DFT results

At the r²SCAN level, a calcium dopant on a gallium site paired with a tin dopant on a gallium site (Ca_{Ga}–Sn_{Ga}) in alpha-gallium nitride (charge state 0) shows a Bader charge of Ga (one atom 4.0 Å from the defect's centre) of 1.60 e, a Bader charge of Ga (one atom 4.1 Å from the defect's centre) of 1.62 e, a Bader charge of Ga (mean over 2 atoms 4.2 Å from the defect's centre) of 1.61 e, a Bader charge of N (one atom 4.5 Å from the defect's centre) of -1.62 e and a Bader charge of Ga (mean over 2 atoms 4.6 Å from the defect's centre) of 1.60 e.